compound; symmetry; case; theory; remark; result; lab value
Sc3Pd2Al2Ga2; Pm, monoclinic; -; MS-PBEl; doubtful: it includes the strain energy of another functional's geometry; E_f -0.9 eV/atom; -
(0 0 1)-oriented ScFe4P2 surface; P42/mnm, tetragonal; 8.8 Å film; hybrid DFT (HSE06); -; total magnetic moment per atom 1.5 μ_B/atom; -
Bi2Se2Te; Immm; -; DFT (r2SCAN); -; "a-axis lattice constant 4.296 Å; cell parameter along the b axis 5.844 Å; cell parameter along the c axis 13.81 Å; density 6.740 g/cc; average nearest-neighbor distance 2.967 Å; separation of the closest pair of atoms 2.929 Å"; Bi2Se2Te (tetradymite structure, R-3m): density = 7.94 g/cm³ (from X-ray cell)
Ni2Cu2Al3; R3m; Pd substituting for Ni (site 2 of 2), 12.5% Pd; DFT (r2SCAN); -; average DOS within approximately ±0.4 eV of the Fermi level 0.499 states/eV per atom; -